DFT results

HSE06 on r2SCAN geometries (VASP) predicts that substitutional Te on the As sublattice at an anti-phase boundary on (110) in GaAs (gallium(III) arsenide) (space group F-43m) (boundary with a lateral offset from the ideal structure, +1 charge state, energy at its bulk site set to zero) (remark: not checked against measurements) has an E_site at d = 1.1 Å from the fault center (neighbors: 1 As, 3 Ga) of 0.188 eV, an E_seg (3.0 Å from the fault midplane, coordinated by 4 Ga) of 0.006 eV and an E_seg (5.0 Å from the fault midplane, coordinated by 4 Ga) of 0.002 eV.
PBEsol on rescaled r2SCAN geometries (VASP) predicts that Zr on Si's site at the triple Shockley stacking fault (5,3) on (0001) in SiC (space group P63mc) (4H polytype, Zhdanov numbers counted towards the Si face, charge 0, relative to its cubic site in the bulk) (remark: not checked against measurements) has a site energy at 0.9 Å from the fault center toward the anion face (cubic stacking) of 0.166 eV, a site energy at 1.6 Å from the fault center toward the cation face (hexagonal stacking) of 0.219 eV and a site energy at 4.1 Å from the fault center toward the cation face (cubic stacking) of 0.013 eV.
r2SCAN (VASP) predicts that Cu interstitial at the (111) coherent twin boundary in InP (indium(III) phosphide) (space group F-43m) (rotational twin, q = +1, referenced to its lowest-energy bulk site on the polar fault's low-energy side) (remark: not checked against measurements; uncertain by about 0.005 eV from the potential step across the fault) has an E_seg (0.0 Å from the fault midplane, coordinated by 3 P) of 0.094 eV, a site energy at 1.3 Å from the fault center toward the cation face, next to 3 P of -0.009 eV, an E_site (2.3 Å from the fault midplane toward the anion face, neighbors: 3 P) of 0.008 eV, an E_site (3.0 Å from the fault midplane toward the anion face, neighbors: 4 P) of 0.016 eV, an E_site (3.2 Å from the fault midplane toward the anion face, neighbors: 3 P) of -0.001 eV and a site energy at 3.6 Å from the fault center toward the cation face, next to 3 P of -0.007 eV.
PBEsol on rescaled r2SCAN geometries (VASP) predicts that interstitial Ag at the extrinsic stacking fault on (111) in Si (space group Fd-3m) (charge +1, relative to its lowest site in the bulk) (remark: not checked against measurements) has an E_seg (0.4 Å from the fault midplane, coordinated by 4 Si) of -0.037 eV and an E_seg (3.1 Å from the fault midplane, coordinated by 6 Si) of -0.196 eV.
PBEsol on rescaled r2SCAN geometries (VASP) gives substitutional S on the Sb sublattice at an anti-phase boundary on (110) in GaSb (gallium antimonide) (space group F-43m) (defect charge +1, its bulk site taken as zero) (remark: not checked against measurements) an E_site at d = 1.2 Å from the fault center (neighbors: 3 Ga, 1 Sb) of 0.326 eV and an E_seg (3.2 Å from the fault midplane, coordinated by 4 Ga) of -0.039 eV.
r2SCAN (VASP) predicts that Te_Ag at the (111) intrinsic stacking fault in Ag (elemental silver) (space group Fm-3m) (ΔE = E(site) − E(bulk site)) (remark: not checked against measurements) has an E_seg (hexagonal stacking, 1.2 Å from the fault midplane) of -0.066 eV, an E_site at d = 3.6 Å from the fault center (cubic layer) of -0.034 eV, an E_site at d = 5.9 Å from the fault center (cubic layer) of -0.009 eV and an E_site at d = 10.7 Å from the fault center (cubic layer) of -0.002 eV.
r2SCAN+rVV10 on rescaled PBEsol geometries predicts that the Al solute atom at the (110) surface of Mo (molybdenum) (space group Im-3m) (one Al solute per 8.1 Å of ledge, unreconstructed vicinal (5 4 -1) face with ledges along [1-11] and terraces 11.5 Å across, energy zero taken as Al embedded mid-terrace in the top layer, replacing one Mo) (remark: not checked against measurements) has a substitutional site energy at a step-edge Mo position of -0.10 eV, a site energy for substitution of a top-layer Mo atom at the foot of the step of 0.70 eV, an energy of the adatom site at the step, with the extra Mo atom at its bulk chemical potential of 0.26 eV and a relative energy of the adatom-on-terrace configuration (additional Mo atom taken at the bulk energy per atom) of 1.19 eV.
HSE06 on r2SCAN geometries (VASP) predicts that gallium at a substitutional germanium site at the extrinsic stacking fault on the (111) plane in Ge (germanium) (space group Fd-3m) (q = 0, with its own carrier (heavy-doping limit), referenced to the same site in the bulk) (remark: not checked against measurements; the cell has little or no gap) has an E_site at d = 1.2 Å from the fault center (cubic layer) of -0.018 eV and an E_seg (hexagonal stacking, 2.0 Å from the fault midplane) of -0.023 eV.